DFT results

Ca3MgF8 in Cmmm
functional: revPBE+D3(BJ)
remark: doubtful: it includes the strain energy of another functional's geometry
formation energy: -3.78 eV/atom

intermetallic AuAg₂Bi in P-6m2, hexagonal
functional: r2SCAN
formation energy: 0.17 eV/atom

ordered HgSe₀.₇₅Te₀.₂₅ in P3m1, trigonal
functional: PBE
formation energy: -0.22 eV/atom

In₂AlP₂As in Imm2, orthorhombic
functional: PBE
formation energy: -0.36 eV/atom

ordered CuTe₀.₅Se₀.₅ in P-6m2, hexagonal
functional: PBE
formation energy: -0.01 eV/atom

cobalt nickel carbide CoNiC₄ in R-3m, rhombohedral
functional: PET-OMat-S (machine-learned potential)
formation energy: 1.69 eV/atom

CsRbNiF6 in F-43m
functional: PBE
formation energy: -2.23 eV/atom

cubic SrHfO₃
functional: PBE
formation energy: -3.38 eV/atom
experiment: SrHfO3 (monoclinic): formation enthalpy = -1827 kJ/mol

Na₄Zn₂CS₂ in P4/mmm, tetragonal
functional: PET-OMat-S (machine-learned potential)
formation energy: -0.04 eV/atom

hafnium chromium carbide HfCr₄C₅ in R-3m, rhombohedral
functional: r2SCAN
remark: doubtful: it includes the strain energy of another functional's geometry
formation energy: -0.10 eV/atom

VNb₂GeSi₅ in I4mm, tetragonal
functional: PET-OMat-S (machine-learned potential)
formation energy: -0.36 eV/atom

Ga₄HfGeSi₂O₁₄ in Cm, monoclinic
functional: r2SCAN
formation energy: -2.50 eV/atom